amorphous indium gallium zinc oxide with an atomic ratio of In:Ga:Zn = 5:1:6, H atom (neighbours Zn at 1.58 Å (which has 3 O), In at 2.00 Å (4 O); nearest O at 2.45 and 2.76 Å) at an O vacancy holding one H (charge 0; as H on metal; the missing O was bonded to 2 In and 2 Zn; nearest metals In at 1.7 Å, In at 2.1 Å, Zn at 2.5 Å, Zn at 2.7 Å and Zn at 2.9 Å)
functional: HSE06 on r2SCAN geometries
remark: not checked against measurements; a learned potential made the glass; it may ionize in a larger cell; this form is never the stable one in HSE06
one-third of the trace of the ¹H hyperfine tensor: 65.3 MHz
smallest-magnitude principal value of the ¹H hyperfine tensor: 60.7 MHz
¹H hyperfine coupling tensor principal component (intermediate in magnitude): 61.1 MHz
¹H hyperfine coupling tensor principal component (largest in magnitude): 74.2 MHz